Simulation summary

## gas-phase ligand exchange TiHCpCl2 + AlH3 → TiH2CpCl + AlH2Cl
ωB97X-D3(BJ) results
R_Ti–Cl (reacting bond in reactant 1): 2.21 Å
BO_Mayer(Ti–Cl) of the reacting bond in reactant 1: 1.11
net charge on the Ti atom in reactant 1 by Hirshfeld partitioning: 0.33 e
r(Al-H) for the reacting bond of reactant 2: 1.59 Å
Al-H Mayer BO (reacting bond, reactant 2): 0.95
Hirshfeld charge at the Al center of the second reactant: 0.49 e